DFT results

formula; space group; system; functional; remark; result
orthorhombic AlGa3As2Sb2; Amm2, orthorhombic; -; r2SCAN meta-GGA; -; "lattice parameter a 4.181 Å; b lattice parameter 8.356 Å; lattice parameter c 11.82 Å"
tetragonal SnAgMg; I4/mmm, tetragonal; (1 1 0) slab, 9.0 Å thick layer; r2SCAN+SOC; doubtful: it includes the strain energy of another functional's geometry; surface energy σ 0.60 J m-2
orthorhombic MoW3C4; Imm2, orthorhombic; (1 0 0) slab, 4.3 Å thick layer; MVS; -; D(E) averaged from about 0.2 eV below to about 0.2 eV above EF 0.599 states/eV per atom
orthorhombic EuSeO3Cl; Pnma, orthorhombic; gallium dopant on a selenium site, on 1 of 4 sublattice sites; r2SCAN meta-GGA; -; total spin magnetic moment of the cell 23 μB
monoclinic MoWSSe3; P2/m, monoclinic; nanosheet, 1-layer slab; HSE06+D3; -; cleavage energy Ecl 0.36 J m-2
monoclinic CrTa2S6; C2/m, monoclinic; nanosheet, 1-layer slab; DFT (PBEsol); doubtful: it includes the strain energy of another functional's geometry; formation energy from the elements -1.03 eV/atom
ScAg2Zn; Cmcm; (110) surface, 10.2 Å film; DFT (PBEsol); -; D(E) averaged from about 0.2 eV below to about 0.2 eV above EF 0.477 states/eV per atom
hexagonal Al3CuNb2; P63/mmc, hexagonal; palladium dopant on a copper site, with 8.33% palladium; r2SCAN meta-GGA; -; "lattice parameter a 5.133 Å; lattice parameter c 7.963 Å; average distance from the impurity site to the 6 nearest atoms 2.513 Å; volumetric strain based on volume per atom 0.339 %"
tetragonal Pt7HfCa2P3; I-4m2, tetragonal; neutral missing platinum atom (site 4 of 4), 26-atom simulation cell; r2SCAN meta-GGA; -; D(E) averaged from about 0.4 eV below to about 0.4 eV above EF 0.309 states/eV per atom
monoclinic Ag4SiCO6; Pm, monoclinic; -; r2SCAN meta-GGA; -; "isotropic shear modulus μ (Hill approximation) 19.70 GPa; modulus of elasticity (Hill average) 55.02 GPa; Poisson's ratio (Hill) 0.396; isotropic aggregate VP 4.281 km s⁻¹; polycrystalline shear wave velocity 1.774 km s⁻¹; Debye temperature (elastic) 257.2 K"
Ga2Al3P5; R3m; (11-20) surface, 5.8 Å film; r2SCAN meta-GGA; -; ionisation energy 5.77 eV
Ti10Ge3Si3; Amm2; Ga substituting for Si (site 2 of 2), 1 in 6; r2SCAN meta-GGA; -; ΔE_sub 0.76 eV